Calculated properties

Q: What does a mean-field microkinetic model on optB88-vdW//rev-vdW-DF2 (worse than guessing on published processes) give for thermal ALD of Mo5Si3 on Si-terminated Mo5Si3(110) from Mo((CH3)3CN)2(N(CH3)2)2, then SiH4, then H2 (doses: 10 Pa for 2 s then 100 Pa for 10 s then 100 Pa for 10 s, with 5 s purges) (remark: this model missed its lab check; growth from the precursor alone may be false; the model has no sink for the precursor's carbon, so any that stays limits growth; saturation is unsure, as dense layers rebuild the surface; no growth of Mo5Si3, with solid Si3N4 favoured; that may be false, as this functional puts deposition too far uphill; not yet steady)?
A: The net GPC (Mo, 200 °C) is 0.026 atoms/nm² and the net GPC (Si, 200 °C) is 0.052 atoms/nm².

Task: estimate the result of a mean-field microkinetic model on rev-vdW-DF2 (worse than guessing on published processes) for thermal ALD of MoSi2 on Mo/Si-terminated tetragonal MoSi2(110) from MoI4, then SiH4, then H2 (doses: 10 Pa for 2 s then 100 Pa for 10 s then 100 Pa for 10 s, with 5 s purges) (remark: this model missed its lab check; growth from the precursor alone may be false; some by-products' volatility is assumed; no growth of MoSi2; that may be false, as this functional puts deposition too far uphill).
Answer: net GPC (Mo, 100 °C) 0.00 atoms/nm², net GPC (Si, 100 °C) 0.00 atoms/nm², net GPC (Mo, 200 °C) 0.00 atoms/nm², net GPC (Si, 200 °C) 0.00 atoms/nm², net GPC (Mo, 300 °C) 0.036 atoms/nm² and net GPC (Si, 300 °C) 0.073 atoms/nm²